La₅Ru₂Zn (Fmmm) / HSE / density of states within about 0.4 eV of the Fermi level 0.789 states/eV per atom